Within optB88-vdW//rev-vdW-DF2, RuCl4 adsorbed on Ru/Si-terminated CsCl-type RuSi(110) (remark: the same calculation in rev-vdW-DF2 missed its lab check) is found to have an E_ad (negative = bound) of -4.27 eV and an E_f [reference phases: Ru(s), HCl(g), H₂(g)] of -2.63 eV.
thermal ALD of TiSi2 on Si-terminated C49-TiSi2(021) (axes a < c < b) from Ti(N(CH3)2)4, then SiH3Cl (doses: 10 Pa for 2 s then 100 Pa for 10 s, with 5 s purges) was studied in a mean-field microkinetic model on rev-vdW-DF2 (worse than guessing on published processes) (remark: this model missed its lab check; the model has no sink for the precursor's carbon, so any that stays limits growth; saturation is unsure, as dense layers rebuild the surface; no growth of TiSi2, with solid Si3N4 favoured; that may be false, as this functional puts deposition too far uphill; not yet steady), where its net number of Si atoms deposited per unit area per cycle at 100 °C equals 0.00 atoms/nm² and its net number of Ti atoms deposited per unit area per cycle at 100 °C equals 0.00 atoms/nm².
Within r2SCAN on PBEsol geometries, randomly placed Cl atoms on N sites in ZrN (Fm-3m) (2.9 per 100 lattice sites, or 6% of the N sites) is found to have an estimated relative weight of Zr states in the Fermi-level PDOS of 83 %, an estimated relative weight of N states in the Fermi-level PDOS of 16 % and an estimated relative weight of Cl states in the Fermi-level PDOS of 1 %.
Within HSE06 on r2SCAN+rVV10 geometries, (Nb, N)-codoped HfO₂ in the antipolar Pbca structure (6.25% cation and 3.12% anion substitution, respectively) (relaxed lattice parameters and positions (zero stress), one Hf₃₀Nb₂O₆₂N₂ SQS, no configurational averaging) (remark: not checked against measurements) is found to have a HOMO energy relative to the polar Pca2_1 phase, anion-aligned of 0.13 eV and an E_CBM − E_CBM(polar Pca21 phase), aligned at the anions of -0.10 eV.
Within ωB97M-V//ωB97X-D3(BJ), the unimolecular decomposition of ZrH₂F₂(g) to ZrHF₂(g) and H(g) (remark: not checked against measurements) is found to have an energy required to break the bond at T = 0 K of 3.15 eV.
Ti on Cu's site at the coherent twin boundary on (111) in Cu (Fm-3m) was studied in r2SCAN, where its Bader charge on Ti at the site closest to the fault plane equals 1.39 e, its shortest interatomic distance from Ti at the site adjacent to the fault plane (closest site) equals 2.565 angstrom, its Bader charge on Ti in the bulk-like region far from the fault equals 1.38 e, its nearest-neighbor distance of Ti far from the fault equals 2.565 angstrom and its V_rel (far from the fault) equals 5.2 Å^3.
Within r2SCAN+rVV10, 4-layer WSe₂ with AbA BcB CaC AcA stacking (stacking sequence read from the bottom up, capital letters denote anions) is found to have a van der Waals gap between the facing atomic planes of layers 1 and 2 from the bottom of 3.278 angstrom, a van der Waals gap between the facing atomic planes of layers 2 and 3 from the bottom of 3.272 angstrom and a van der Waals gap between the facing atomic planes of layers 3 and 4 from the bottom of 3.262 angstrom.
Within scalar-relativistic r2SCAN, the calcium–iridium neutral-atom pair in isolation (lowest state identified, atoms colliding head-on, vs. initial relative kinetic energy) (remark: not checked against measurements) is found to have a r_min(E = 300 eV) of 0.846 angstrom, a r_min(E = 1000 eV) of 0.623 angstrom and a r_min(E = 3000 eV) of 0.4421 angstrom.